Within HSE06 ΔSCF, an O atom (bonded to 1 Ga at 1.90 Å and 2 Hf at 2.01 to 2.05 Å; 0.7 Å into the amorphous HfO2 from the interface) in a stack of amorphous HfO2 on amorphous InGa3Zn2O8 (remark: atoms' shifts narrowly missed their lab check; one small model of the interface) is found to have an EB − ⟨EB⟩ for O 1s (average taken inside the amorphous HfO2) of 0.96 eV.
An O atom (bonded to 4 Hf at 2.11 to 2.59 Å; 4.5 Å from the defect's centre; 3.4 Å into the amorphous HfO2 from the other interface) at an O vacancy (charge +1; spin moment 1 μB; 4.1 Å into the amorphous HfO2 from the interface) in a stack of amorphous HfO2 on an amorphous Al2O3 substrate was studied in PBEsol ΔSCF on HSE06 geometries (remark: atoms' shifts narrowly missed their lab check; one small model of the interface; the mean of any spin-split line; includes a wider rearrangement of the stack), where its core-level shift (CLS) of O 1s from its mean binding energy inside the pristine (defect-free) amorphous HfO2 equals -0.10 eV.
An O atom (of a hydroxyl; neighbours Ga at 1.88 Å (which has 4 O), Zn at 1.96 Å (4 O); H at 0.993 Å; 0.99 Å from the defect) at interstitial H (charge +1; as a hydroxyl; nearest metals Zn at 2.4 Å, Ga at 2.4 Å, Zn at 2.5 Å, Zn at 2.7 Å and Ga at 2.9 Å) in amorphous Ga-Zn mixed oxide with a molar Ga-to-Zn ratio of 1:2 was studied in LAK ΔSCF on r²SCAN geometries (remark: a learned potential made the glass; without the cell's charged background, about 0.2 eV higher per unit of positive charge), where its O 1s XPS binding energy shift vs. the mean over O atoms in the defect-free film equals 1.09 eV.
An O atom (of a hydroxyl; neighbours Zn at 2.12 Å (which has 5 O), In at 2.18 Å (5 O), In at 2.34 Å (6 O); H at 0.987 Å; 0.99 Å from the defect) at interstitial H (charge +1; as a hydroxyl; nearest metals In at 2.5 Å, Zn at 2.5 Å, In at 2.6 Å, In at 2.8 Å and In at 3.0 Å) in amorphous In-Ga-Zn oxide (In:Ga:Zn = 4:1:1) was studied in HSE06 ΔSCF on r²SCAN geometries (remark: a learned potential made the glass; without the cell's charged background, about 0.2 eV higher per unit of positive charge), where its O 1s XPS binding energy shift vs. the mean over O atoms in the defect-free film equals 1.95 eV.